Computed values

Cu2SiTe3 [Cc, no. 9], (11-1) facet, outermost layer 2 Cu, subsurface Te, from the bulk band edges by HSE06 -> ionisation energy 5.07 eV
CaSe2O5 (calcium pyroselenite) [Pbca, no. 61], (011) facet, outermost layer a half-occupied layer of O, subsurface a half-occupied layer of O and Se, from the bulk band edges by r2SCAN -> ionisation energy 6.51 eV
CdGa4SSb4 [R3m, no. 160], (11-20) facet, outermost layer CdGa4SSb4, subsurface CdGa4SSb4, from the bulk band edges by HSE06 -> ionisation energy 4.80 eV
Au2BaSe4Si [I222, no. 23], (010) facet, outermost layer 2 Se, subsurface BaAu2Si, from the bulk band edges by HSE06 -> ionisation energy 5.31 eV
BiCaFS2 [P4/nmm, no. 129], (100) facet, outermost layer BiCaFS2, subsurface BiCaFS2, from the bulk band edges by HSE06 -> ionisation energy 4.99 eV
AgBaLaSTe2 [Cmcm, no. 63], (100) facet, outermost layer AgBaLaSTe2, subsurface AgBaLaSTe2, from the bulk band edges by r2SCAN+rVV10 -> ionisation energy 4.64 eV
scheelite strontium tungsten oxide [I41/a, no. 88], (001) facet, outermost layer 2 O, subsurface SrW, from the bulk band edges by r2SCAN -> ionisation energy 7.60 eV
MgB4 (magnesium tetraboride) [Pnma, no. 62], (100) facet, outermost layer MgB, subsurface 2 B, from the bulk band edges by r2SCAN -> ionisation energy 2.75 eV